DFT results

- K2LiAlH6 (Fm-3m), +0.8% isotropic strain within the (001) plane: r2SCAN ρ_calc 1.654 g cm⁻³, average nearest-neighbor distance ⟨d_NN⟩ 2.004 Å, minimum distance from Li to its nearest neighbors 2.088 Å, longest Li–X distance (X = first-shell neighbor) 2.141 Å, lattice strain Δd/d_0 of the (001) planes -0.655 % [experiment: unstrained K2LiAlH6 (R-3m): density = 1.571 g/cm³]
- V4AuSiC2 (P-6m2): PET-MAD-S 1.6 (machine-learned potential) VRH shear modulus G 99.31 GPa, VRH-averaged elastic modulus E 254.2 GPa, C11 308.0 GPa, C12 115.1 GPa, C13 141.3 GPa, C33 322.2 GPa
- CrCuTe4 (P2/m), (100)-plane biaxial strain: +3%, cell clamped out of plane: r2SCAN calculated band-gap energy 0.0 eV
- Al2Ag2Se3S (Cm), pressure: 2 GPa: PBEsol frequency of the lowest Γ-point optical mode (negative values denote imaginary frequencies) 30.64 cm^-1
- AlB2-type NbB2: PBEsol+SOC volume 9 Å3/atom
- Nb5VMo2 (C2), uniaxial strain ∥ [100]: -4.5%, transverse dimensions constant: PET-OMat-S (machine-learned potential) (remark: without LO-TO splitting) highest optical phonon frequency at Γ 272 cm^-1
- CaZrH6 (Fm-3m): PBEsol hole effective mass (harmonic mean over directions) 0.833 m₀, VRH shear modulus G 10.84 GPa, VRH-averaged elastic modulus E 28.96 GPa, C11 80.42 GPa, C12 3.88 GPa
- ZrTiPt2Cu2In2 (P-4m2): r2SCAN (remark: without LO-TO splitting) highest optical phonon frequency at Γ 225 cm^-1
- MgHg2Cd2S5 (Imm2): HSE06 frequency of the lowest Γ-point optical mode (negative values denote imaginary frequencies) 27.43 cm^-1
- CsIrSe2 (P63/mmc): SOGGA11 bulk modulus B_0 42 GPa
- LiAg3O2 (Amm2): HSE06 electron band mass 0.41 m₀
- hR24-WB3 (R-3m): r2SCAN unit cell dimension a 5.200 Å, cell length c 9.386 Å, ρ_calc 9.803 g cm⁻³, average nearest-neighbor distance ⟨d_NN⟩ 1.871 Å